Calculated properties

Within rev-vdW-DF2//r2SCAN+rVV10, the reaction Ru(EtCp)2 → C14H17Ru* + H* (by C-H scission; Ru(EtCp)2 = bis(ethylcyclopentadienyl)ruthenium) at a full inhibitor layer of pyridine (bound by pyridine → C5H4N* + ½ H2; 4.7 per nm²), less one molecule per cell, on pristine Cu(111) (A = 1.48 nm² per cell) (remark: not checked against measurements) is found to have a ΔE$_{rxn}$ (separated reactants → adsorbed products) of 0.97 eV.

the amorphous phase of ZrSi$_{2}$ (static configuration from a melt quench) was studied in r2SCAN + Kubo-Greenwood on PBEsol geometries (remark: this method missed its lab check on glasses; such Si-rich glasses come out far too low; a learned potential made the glass), where its residual resistivity ρ$_{0}$ equals 160 micro-ohm cm.

Within LAK on r2SCAN geometries, a Ga atom (bonded to 4 O; 3.84 Å from the defect) at an O vacancy holding one H (charge -1; as H on metal; the missing O was bonded to 3 In and 1 Zn; nearest metals Zn at 1.6 Å, In at 2.0 Å, In at 2.3 Å, In at 2.5 Å and Ga at 3.6 Å) in amorphous InGaZnO4 (remark: such values missed their lab check; a learned potential made the glass; metals trap two of the electrons, and in HSE06 such forms are almost never as stable as charge +1) is found to have a ⁷¹Ga quadrupolar coupling constant C_Q of 17.1 MHz.

Within PBE0-D3(BJ)//ωB97X-D3(BJ), the gas-phase dissociative ionization e⁻ + AlH2Me → AlH2 + CH3⁺ + 2 e⁻ (remark: not checked against measurements) is found to have a thermochemical threshold E$_{th}$(0 K) of 13.35 eV.

A C atom (in C4H12NSi; bonded to N and 3 C) of the adsorbed product of the step N-H* + SiH2(NHtBu)2 → N-SiH2(NHtBu)* + tBuNH2 on β-Si3N4(0001) with 6.0 NH2 and 6.0 NH per nm² (coverage 0.67 per nm²) was studied in r2SCAN on r2SCAN+rVV10 geometries (remark: the product may have lower forms), where its ground-state q$_{Bader}$(C) equals 0.42 e, its Bader charge on C in the core-hole state, including the charge of the hole equals -0.71 e and its increase in the adsorbate's Bader electron population with the core hole (an overestimate of the charge transfer) equals 0.10.

Within DD-RSH-CAM, a Pd interstitial defect (Pd$_{\mathrm{i}}$) in carbon (C) (No. 227) is found to have a nearest-neighbor Pd-C distance (charge state +2) of 1.80 Å, a nearest-neighbor Pd-C distance (charge state +1) of 1.79 Å, a nearest-neighbor Pd-C distance (charge state 0) of 1.80 Å, a nearest-neighbor Pd-C distance (charge state -1) of 1.79 Å and a nearest-neighbor Pd-C distance (charge state -2) of 1.79 Å.

Within ωB97M-V/SMD//B3LYP-D4, the aqueous cleavage of the Si-C bond of Si(OH)2F-CH3 (a cluster model of a low-k organosilicate) by F⁻ (3 further explicit waters, etchant at 1 mol/L, associative path) (remark: this method missed its lab check) is found to have a ΔG of the reactant complex vs. separated reactants (25 °C) of 17.3 kJ/mol, a G$_{rel}$ of the 1st TS (forming Si–F bond, 25 °C, zero at separated reactants) of 36.8 kJ/mol, a Gibbs free energy change for forming the intermediate adduct from the separated reactants at 25 °C of 21.4 kJ/mol, a ΔG‡ of TS2 for Si–C cleavage with 2 H transfers at 25 °C, measured from the separated reactants of 172.5 kJ/mol and a Gibbs free energy of the product complex relative to the separated reactants at 25 °C of -82.5 kJ/mol.

gaseous FeF2(CO)3⁻ (anion of: tricarbonyldifluoroiron) was studied in ωB97M-V//ωB97X-D3(BJ) (remark: a ground state's spin is unsure), where its ground-state spin multiplicity (2S + 1) equals 2.

the reaction Co(C2H5)Cl* → CoCl* + C2H5* on Co(0001) was studied in RPBE//rev-vdW-DF2, where its transition-state energy relative to the adsorbed reactant equals 0.56 eV.

A Zn interstitial defect (Zn$_{\mathrm{i}}$) in InAl$_{7}$N$_{8}$ (No. 8) (ordered phase of the alloy) was studied in DD-RSH-CAM, where its nearest-neighbor Zn-N distance (charge state +2) equals 1.92 Å and its nearest-neighbor Zn-N distance (charge state 0) equals 1.87 Å.

A Cr substitutional (Cr$_{\mathrm{Si}}$) in silicon (Si) (lowest-energy structure taken separately for each charge) was studied in DFT-HSE06, where its thermodynamic transition level ε(0/-1) relative to the valence band maximum at a hydrostatic volumetric strain of -1.5% equals 0.880 eV, its thermodynamic transition level ε(0/-1) relative to the valence band maximum at a hydrostatic volumetric strain of +1.5% equals 0.891 eV, its (0/-1) transition level above the valence band maximum under -2% biaxial (001) in-plane strain, for the lowest-energy orientation equals 0.659 eV, its (0/-1) transition level above the valence band maximum under +2% biaxial (001) in-plane strain, for the lowest-energy orientation equals 0.644 eV, its (0/-1) charge transition level above the VBM at -1% strain under uniaxial stress along [110], most favorable defect orientation equals 0.780 eV and its (0/-1) charge transition level above the VBM at +1% strain under uniaxial stress along [110], most favorable defect orientation equals 0.781 eV.

kotulskite (PdTe) (P63/mmc) (r2SCAN structure) was studied in PBEsol + Boltzmann transport with a constant mean free path (remark: not checked against measurements), where its [ρ(B) − ρ(0)]/ρ(0) (orbital, B ⊥ J, mean of three axes, Bλ = 100 T nm) equals 2.5 %, its [ρ(B) − ρ(0)]/ρ(0) (orbital, B ⊥ J, mean of three axes, Bλ = 1000 T nm) equals 47 %, its longitudinal orbital magnetoresistance Δρ/ρ at Bℓ = 100 T nm, averaged over three axes equals 1.4 % and its longitudinal orbital magnetoresistance Δρ/ρ at Bℓ = 1000 T nm, averaged over three axes equals 22 %.

Within r2SCAN+rVV10 with PBEsol's Born charges and ε∞, perovskite SrTiO3 with 1 Zr for Ti in 4 formula units ((001) film clamped to the lattice of SrMoO3, space group P1, pseudocubic axes a ≤ b, single domain at 0 K and fixed strain) (remark: this method missed its lab check; for one orientation of the dopants; the cell is polar, so this may be a frozen ferroelectric's response; omits the quantum motion that keeps real SrTiO3 non-polar) is found to have a ΔD/(ε$_{0}$ ΔE) normal to the film between E = ±1 MV/cm of 52.0, a polarisation response to a 1 MV/cm field normal to the film, in the less polarisable sense of 3.97 μC/cm2 and an energy-storage density W at 1 MV/cm normal to the film in the stiffer sense of 1.93 J/cm³.

Within LAK on r2SCAN geometries, the 108 O atoms in amorphous In-Ga-O with In:Ga = 3:1 (defect-free quenched configuration #3) (remark: such values missed their lab check; a learned potential made the glass) is found to have a mean abs(C_Q) of O-17 over all sites of 3.27 MHz, a ⟨abs(C_Q)⟩ of ¹⁷O over the 52 sites with 3 metal–O bonds each of 4.28 MHz and a ⟨abs(C_Q)⟩ of ¹⁷O over the 56 sites with 4 metal–O bonds each of 2.33 MHz.

Within ωB97M-V//ωB97X-D3(BJ), gaseous Rh(NMe2)3 (name: tris(dimethylamido)rhodium) is found to have a Rh 4d character of the orbital vacated on vertical ionization of 68 %, a Rh 5s character of the orbital vacated on vertical ionization of 16 %, a N 2p character of the orbital vacated on vertical ionization of 10 % and a r$_{rms}$ of the orbital vacated on vertical ionisation of 1.4 Å.

Within ωB97M-V//r2SCAN+rVV10 with a CCSD(T) cluster correction, the reaction ethanedithiol → C2H5S2* + H* (by S-H scission, opening one of the surface's Si-O bonds; ethanedithiol = 1,2-ethanedithiol) on methyl-functionalized amorphous SiO$_{2}$ (model of SiOCH) with 2.8 Si-CH$_{3}$/nm² and 1.4 OH/nm² (A = 1.45 nm² per cell) (remark: not checked against measurements; one patch of a glass that a learned potential made; the slab may have a lower form) is found to have a ΔE$_{rxn}$ (separated reactants → adsorbed products) of -0.36 eV.

Randomly placed Ni atoms on Al sites in Ni$_{2}$Al$_{3}$ (No. 164) (defect-to-lattice-site ratio 3.0:100, corresponding to 5% of the aluminum positions) was studied in DFT-PBEsol, where its g(E$_{F}$), electronic density of states per atom at the Fermi level equals 0.36 states/(eV atom).

Within r2SCAN on r2SCAN+rVV10 geometries, a surface Ti atom (bonded to 3 O, and to 2 O of the adsorbate; 0.8 Å above the adsorbate-free surface's top heavy atom) beside intact adsorbed O2 on (111) surface of TiN with a full oxygen overlayer where the next nitrogen layer would lie and hydrogen on every third oxygen atom (adsorbed at an areal density of 1.08/nm²) (remark: an idealized termination; at best metastable, as a reacted form is lower; a bond of the surface opens) is found to have a ground-state q$_{Bader}$(Ti) of 2.17 e and a Bader charge on Ti in the core-hole state, including the charge of the hole of 1.86 e.

CH$_{3}$CHC* → CH$_{2}$CHC* + H* on Ru/Si-terminated RuSi(110) with the CsCl structure was studied in r2SCAN+rVV10//rev-vdW-DF2 (remark: not checked against measurements), where its reaction energy for separately adsorbed reactants and products equals 0.36 eV.

P on Hf's site in monoclinic HfO2 (P21/c) (in its lowest form at each charge) was studied in DD-r2SCAN (remark: not checked against measurements), where its charge-state transition level (+/-) referenced to the VBM equals 3.69 eV, its pressure coefficient of the energy separation from the VBM up to the (+1/-1) level equals 13 meV/GPa and its pressure coefficient of the depth of the (+1/-1) charge transition level below the conduction band edge equals -5 meV/GPa.

Within transition-state theory on CCSD(T)//PBE0-D3(BJ), the gas-phase reaction ZnH2 + H2S → ZnH(SH) + H2 (remark: not checked against measurements; the barrier from the reactants' complex may be much higher) is found to have a decadic logarithm of the rate per molecule (s⁻¹) at T = 200 °C with 100 Pa of the co-reactant of -2.7, a decadic logarithm of the rate per molecule (s⁻¹) at T = 300 °C with 100 Pa of the co-reactant of -1.4 and a decadic logarithm of the rate per molecule (s⁻¹) at T = 400 °C with 100 Pa of the co-reactant of -0.5.

Within DFT-r2SCAN, wurtzite-structure AlN containing 8.33 at.% magnesium and 8.33 at.% titanium relative to total cations ((0001) growth plane, -1% biaxial strain, disorder represented by a single quasi-random Al$_{40}$Mg$_{4}$Ti$_{4}$N$_{48}$ supercell) (remark: not checked against measurements) is found to have a static k value perpendicular to the c-axis at fixed strain of 8.42 and a κ$_{33}$ (static, fixed strain) of 10.62.

the gas-phase reaction AlHI2 → AlHI + I was studied in a collision-limit estimate on CCSD(T)//PBE0-D3(BJ) with Lindemann falloff (remark: not checked against measurements), where its log₁₀ k$_{ub}$ (s⁻¹), upper bound at T = 300 °C and p(N$_{2}$) = 100 Pa equals -18.0.

the Zn–I pair (neutral atoms, isolated) (lowest electronic state found, unrestricted calculation) was studied in scalar-relativistic r2SCAN, where its expectation value of S² at a separation of 1.3 Å equals 0.75, its expectation value of S² at a separation of 1.4 Å equals 0.75, its expectation value of S² at a separation of 1.5 Å equals 0.75, its expectation value of S² at a separation of 1.6 Å equals 0.75, its expectation value of S² at a separation of 1.8 Å equals 0.75 and its expectation value of S² at a separation of 2 Å equals 0.75.